Computed values

Al(Me-amd)Cl2* → AlCl2* + Me-amd* on Al/Rh-terminated RhAl(110), Me-amd: N,N'-dimethylacetamidinate by rev-vdW-DF2 -> Al-N distance in the transition state (breaking bond) 2.88 Å, magnitude of the transition state's imaginary frequency (rigid slab) 75 cm-1, net Bader charge on the adsorbate in the transition state -0.20 e, zero-point correction to the forward barrier -0.02 eV
the reaction AlH(N(CH3)2)* → AlH* + N(CH3)2* on Al-terminated Al3Ta(110) by rev-vdW-DF2 -> Al-N distance in the transition state (breaking bond) 2.85 Å, magnitude of the transition state's imaginary frequency (rigid slab) 62 cm-1, net Bader charge on the adsorbate in the transition state -0.80 e, zero-point correction to the forward barrier -0.04 eV
the reaction Al(Me-amd)(CH3)2* → Al(CH3)2* + Me-amd* on Al/Co-terminated CoAl(110), Me-amd: N,N'-dimethylacetamidinate by rev-vdW-DF2 (remark: the barrier may be far too high, as the path may not begin at the reactant's lowest pose) -> Al-N distance in the transition state (breaking bond) 2.54 Å, magnitude of the transition state's imaginary frequency (rigid slab) 43 cm-1, net Bader charge on the adsorbate in the transition state -0.23 e, zero-point correction to the forward barrier 0.04 eV
surface dissociation Al(CH2CHCH2)(N(CH3)2)* → Al(CH2CHCH2)* + N(CH3)2* on NiAl(110) with Al/Ni termination by rev-vdW-DF2 (remark: the saddle has no imaginary mode on a rigid slab) -> Al-N distance in the transition state (breaking bond) 4.03 Å, net Bader charge on the adsorbate in the transition state 0.10 e, zero-point correction to the forward barrier -0.06 eV
the reaction Al(N(CH3)2)2I* → Al(N(CH3)2)I* + N(CH3)2* on Al-terminated θ-CuAl2(001) by rev-vdW-DF2 -> Al-N distance in the transition state (breaking bond) 3.20 Å, magnitude of the transition state's imaginary frequency (rigid slab) 91 cm-1, net Bader charge on the adsorbate in the transition state -1.48 e, zero-point correction to the forward barrier -0.06 eV
step Al(N(CH3)2)I2* → AlI2* + N(CH3)2* on the Al/Sc-terminated Al3Sc(111) surface by rev-vdW-DF2 -> Al-N distance in the transition state (breaking bond) 3.19 Å, magnitude of the transition state's imaginary frequency (rigid slab) 24 cm-1, net Bader charge on the adsorbate in the transition state -0.93 e, zero-point correction to the forward barrier -0.06 eV
breakdown of surface-bound Al(N(CH3)2)(C2H5) into Al(C2H5) and N(CH3)2 adsorbates on the aluminum-terminated (110) face of γ-phase TiAl by rev-vdW-DF2 -> Al-N distance in the transition state (breaking bond) 3.33 Å, magnitude of the transition state's imaginary frequency (rigid slab) 71 cm-1, net Bader charge on the adsorbate in the transition state -0.88 e, zero-point correction to the forward barrier -0.04 eV
AlH(N(CH3)2)* → AlH* + N(CH3)2* on the W(110) surface by rev-vdW-DF2 -> Al-N distance in the transition state (breaking bond) 2.94 Å, magnitude of the transition state's imaginary frequency (rigid slab) 123 cm-1, net Bader charge on the adsorbate in the transition state -0.14 e, zero-point correction to the forward barrier -0.06 eV
reaction Al(Me-amd)(CH3)* → Al(CH3)* + Me-amd* on Ru(0001), Me-amd: N,N'-dimethylacetamidinate by rev-vdW-DF2 -> Al-N distance in the transition state (breaking bond) 2.76 Å, magnitude of the transition state's imaginary frequency (rigid slab) 111 cm-1, net Bader charge on the adsorbate in the transition state 0.64 e, zero-point correction to the forward barrier 0.01 eV